| crystal | symmetry | system | theory | remark | result |
|---|---|---|---|---|---|
| MgCdGe2P4 | I-4 | Na on Mg's site | r2SCAN, against HSE06's band edges | - | acceptor level above the VBM 0.28 eV; deepest defect transition level, from the nearer of the VBM and CBM 0.28 eV |
| Ge2 O7 Sc2 | Fd$\bar{3}$m, cubic | - | r2SCAN+rVV10 | - | density ρ 5.23 g/cc; energy relative to competing phases -27 meV atom⁻¹; E$_{coh}$ 6.17 eV per atom |
| Ca2 O4 Ru1 | Pbca, orthorhombic | - | DFT (r2SCAN) | - | magnetization M 0.00 μ_B/atom |
| Mg8Zr16N23S | Pm | no spin | DFT (r2SCAN) | - | V/N 11.8 Å3/atom |
| HfZr2N4 | Cmcm | - | r2SCAN (on a learned potential's structures, which DFT didn't relax again where its forces were small, with any size correction from that potential's own relaxations) | here with no correction for the supercell's size | copper interstitial migration energy along the most favorable pathway 2.052 eV |
| C2Te2F6 | P21/c | - | r2SCAN+rVV10 | - | modulus of rigidity (G) 5 GPa; Young modulus 12 GPa |
| (0 0 1)-oriented Ba1 La1 Te3 Zn1 surface | Pnma, orthorhombic | - | r2SCAN+rVV10 | - | IP 3.59 eV |
| AgInSeS | I212121 | - | hybrid DFT (HSE06) | - | calculated smallest direct band-gap energy E$_{g}$,dir 1.23 eV; calculated E$_{gap}$ with SO coupling 1.21 eV |
| Cu1 F6 Sb1 | R$\bar{3}$, rhombohedral | - | DFT (r2SCAN) | - | V/N 14.9 Å3/atom |
| F6 Ga1 H8 N2 Na1 | Fm$\bar{3}$m, cubic | - | DD-r2SCANH with spin-orbit coupling | - | difference between the lowest direct and fundamental band gaps (E$_{dir}$ − E$_{g}$) in DD-r2SCANH 0.00 eV |
| As16 Au1 Be8 Si4 Sn3 | I$\bar{4}$, tetragonal | - | DFT (r2SCAN) | - | E$_{f}$ -0.20 eV per atom |
| CoNi3Si4 | Pm | - | DFT (r2SCAN) | - | density ρ 6.12 g/cc; energy relative to competing phases 6 meV atom⁻¹; E$_{coh}$ 5.13 eV per atom; N(E$_{F}$) 0.25 per eV per atom |
| (1 1 1)-oriented C2 Gd1 Ni1 surface | Amm2, orthorhombic | - | RPBE | on the GdNi side of (111), next to Gd | RPBE activation energy for H$_{2}$ dissociation from the gas phase 0.01 eV; E$_{TS}$ for H$_{2}$ dissociation in RPBE 0.01 eV |
| (12$\bar{3}$0)-oriented Nb3 S4 surface | P6$_{3}$/m, hexagonal | - | DFT (r2SCAN) | - | specific surface energy 0.94 J m-2 |
| Se2 Sn1 Y3 | C2/c, monoclinic | - | r2SCAN+rVV10 | - | V/N 25.9 Å3/atom |
| Mg2 Mn1 O6 W1 | P$\bar{1}$, triclinic | - | DFT (r2SCAN) | - | modulus of rigidity (G) 63 GPa; Young modulus 164 GPa |